DFT results

When WNbMoAl (space group P4mm) is calculated with r²SCAN, the ρ(300 K) is 40.4 μΩ cm.

We ran r²SCAN on VMoC$_2$ (space group P6$_3$/mmc) and found that its ρ(300 K) is 52.3 μΩ cm.